Simulation summary

Pt2Si (space group I4/mmm), free-standing 0.61 nm thick (112) film, 3 atomic layers, 300 K, current along [11-1], by projection on atomic spheres | r²SCAN | share of the ballistic conductance (layer 1 from the top, Pt/Si): 36.6 % | share of the ballistic conductance (layer 2 from the top, Pt/Si): 26.7 %
TaP (space group I41md), free-standing 2.05 nm diameter [100] nanowire, 70 atoms per repeat, as Ta35P35, 300 K, current along the wire, by projection on atomic spheres | r²SCAN (remark: partly reconstructed from the ideal cut; magnetic here, unlike the bulk, perhaps spuriously; another spin state competes; the k-mesh may miscount a channel) | share of the ballistic conductance (on the undercoordinated atoms): 59.0 %
Rh (space group Fm-3m), freestanding 3.08-nm-thick (111)-oriented thin film, 14 atomic layers, with 8 O atoms/nm² adsorbed in an ordered layer on the top face, 300 K, current along [10-1], by projection on atomic spheres | r²SCAN | share of the ballistic conductance (layer 6 from the top): 7.1 % | share of the ballistic conductance (layer 7 from the top): 7.0 % | share of the ballistic conductance (layer 8 from the top): 7.1 % | share of the ballistic conductance (layer 9 from the top): 7.0 % | share of the ballistic conductance (layer 10 from the top): 7.1 % | share of the ballistic conductance (layer 11 from the top): 6.9 %
TiSi2 (space group Fddd), freestanding 1.24-nm-thick (111)-oriented thin film, with a the shortest axis and c the longest, 20 atomic layers, both faces Si-terminated and cut 0.28 Å above the next Si layer, with 4.4 H atoms/nm² adsorbed in an ordered layer on the top face, 300 K, current along [1-10], by projection on atomic spheres | r²SCAN | share of the ballistic conductance (layer 6 from the top, Si): 1.0 % | share of the ballistic conductance (layer 7 from the top, Si): 1.2 % | share of the ballistic conductance (layer 8 from the top, Si): 1.3 % | share of the ballistic conductance (layer 9 from the top, Si): 1.2 % | share of the ballistic conductance (layer 10 from the top, Ti): 11.5 % | share of the ballistic conductance (layer 11 from the top, Ti): 12.5 %
NbP (space group I4_1md), freestanding 0.67-nm-thick (100)-oriented thin film, 4 atomic layers, with 2.6 Cl atoms/nm² adsorbed in an ordered layer on the top face, 300 K, current along [010], by projection on atomic spheres | r²SCAN | share of the ballistic conductance (on the adsorbed Cl): 0.8 % | share of the ballistic conductance (layer 1 from the top, Nb/P): 25.5 % | share of the ballistic conductance (layer 2 from the top, Nb/P): 17.8 % | share of the ballistic conductance (layer 3 from the top, Nb/P): 21.5 % | share of the ballistic conductance (layer 4 from the top, Nb/P): 34.5 %